CuCa2 [Pnma], r2SCAN structure, axes b < a < c by DFT (r2SCAN) (remark: without dispersion, so weakly bound layers or chains may lie too far apart) → G/A (ballistic) across (001) 0.356 ×10¹⁵ S/m², G/A (ballistic) across (100) 0.360 ×10¹⁵ S/m², G/A (ballistic) across (010) 0.384 ×10¹⁵ S/m², G/A (ballistic) across (110) 0.391 ×10¹⁵ S/m², G/A (ballistic) across (101) 0.350 ×10¹⁵ S/m², G/A (ballistic) across (011) 0.399 ×10¹⁵ S/m²
diamond-cubic Ge [Fd-3m], (N_Ge + F_i) complex, in its lowest form at each charge by hybrid DFT (HSE06) (remark: it may have changed its form) → formation energy relative to the unstrained crystal at +1.5% hydrostatic volume strain, defect charge 0 48 meV, formation energy relative to the unstrained crystal at -2% biaxial strain in the (001) plane, most stable orientation, defect charge 0 -192 meV, formation energy relative to the unstrained crystal at +2% biaxial strain in the (001) plane, most stable orientation, defect charge 0 21 meV, E_form(ε = +1%) − E_form(ε = 0), uniaxial σ ∥ [110], q = 0, lowest-energy orientation -87 meV
atomic O adsorbed on α-cristobalite SiO2(101) with 4.9 Cl per nm², coverage 0.61 per nm² by RPBE-D3//r2SCAN+rVV10 (remark: not checked against measurements; at best metastable, as a reacted form is lower in r2SCAN+rVV10; a bond of the surface opens) → electronic adsorption energy ΔE_ads, exothermic negative -0.89 eV, adsorption energy per half O2 molecule consumed, free O2 as reference 2.01 eV
Si + Xe system (two neutral atoms in free space), lowest electronic state found, relative to the separate atoms by scalar-relativistic LDA (remark: not checked against measurements) → potential energy of interaction with the atoms 1.2 Å apart 70.62 eV, potential energy of interaction with the atoms 1.3 Å apart 49.66 eV, potential energy of interaction with the atoms 1.4 Å apart 34.54 eV, potential energy of interaction with the atoms 1.5 Å apart 23.75 eV, potential energy of interaction with the atoms 1.6 Å apart 16.15 eV, potential energy of interaction with the atoms 1.8 Å apart 7.187 eV
the aqueous equilibrium [Ti(H2O)7]⁴⁺ + F⁻ ⇌ [TiF(H2O)5]³⁺ + 2 H2O by r2SCAN-D4/SMD//B3LYP-D4 with no outer waters (remark: the same calculation in ωB97M-V/SMD missed its lab check; the method's mean absolute error on like measurements is 8.8 log units) → base-10 logarithm of the binding constant K at 25 °C 37.4
formation of Pt(SiH2Cl)(CH3)2Cl from Pt(CH3)2 and SiH2Cl2 by gas-phase oxidative addition by transition-state theory with Eckart tunneling on ωB97M-V//ωB97X-D3(BJ) (remark: this method missed its lab check on rates; overstated, as the saddle lies below the reactants; may be far slower at low pressure) → log10 of the bimolecular rate constant in cm³/(molecule·s) at 100 °C (high-pressure limit) -9.6, log10 of the bimolecular rate constant in cm³/(molecule·s) at 200 °C (high-pressure limit) -10.0, log10 of the bimolecular rate constant in cm³/(molecule·s) at 300 °C (high-pressure limit) -10.7, log10 of the bimolecular rate constant in cm³/(molecule·s) at 400 °C (high-pressure limit) -11.2
Ru(0001), with a full layer of H in fcc hollows, O atom (bonded to O, and to Ru of the surface; one of 2 alike) of intact adsorbed O3, coverage 0.99 per nm² by PBEsol ΔSCF on r2SCAN+rVV10 geometries (remark: not checked against measurements; at best metastable, as a reacted form is lower; a bond of the surface opens) → O 1s BE shift vs. O bound to O in O3(g), with the adsorbate-free surface's work function added -6.10 eV
adsorbed Al(C2H5)Br2 on Al-terminated Al3Ti(110) by detailed balance with unit sticking on r2SCAN+rVV10//rev-vdW-DF2 (remark: the same calculation in rev-vdW-DF2 missed its lab check on binding energies; some starts fell apart, so it may be short-lived) → log10 of the rate constant for desorption in s⁻¹ at 200 °C -3.0, log10 of the rate constant for desorption in s⁻¹ at 300 °C 0.6, log10 of the rate constant for desorption in s⁻¹ at 400 °C 3.0
gaseous TiCl2(NMe2)⁺, singlet, cation of: dichloro(dimethylamido)titanium by ωB97X-D3(BJ) → ZPE 2.335 eV
the gas-phase dissociation YCl3(NCMe) → YCl2(NCMe) + Cl, NCMe: acetonitrile by B2GP-PLYP-D3(BJ)//ωB97X-D3(BJ) (remark: not checked against measurements) → bond cleavage energy at 0 K 5.27 eV
AlN (wurtzite), Zn content 8.33% and Zr content 8.33% of cation sites, stress-free, one quasi-random Al40Zn4Zr4N48 cell by r2SCAN+rVV10 (remark: this method missed its lab check) → high-frequency relative permittivity ε∞ perpendicular to c 4.70, ε∞,∥ 4.97
cubic InAs [F-43m], Mo_i center by r2SCAN+rVV10 with HSE06 band edges (remark: a lower state may be missing; a further charge may be stable; this method missed its lab check) → minimum stable charge state 0.00 e